amorphous InGaZnO4 (a-InGaZnO4), Zn atom (bonded to 3 O; to 4 O without the defect; 2.38 Å from the defect) at interstitial H (charge -1; as a hydroxyl; nearest metals Zn at 2.4 Å, Ga at 2.4 Å, Zn at 2.5 Å, In at 2.7 Å and In at 2.8 Å) by DFT-r2SCAN (remark: not checked against measurements; a learned potential made the glass; metals trap two of the electrons, and in HSE06 such forms are almost never as stable as charge +1; without the cell's charged background, about 0.2 eV higher per unit of positive charge; with the core hole its sign may differ) → initial-state Zn 1s binding-energy shift (relative to its element's mean in the defect-free film) 0.82 eV, initial-state Zn 1s binding-energy shift (relative to the same atom without the defect) 0.78 eV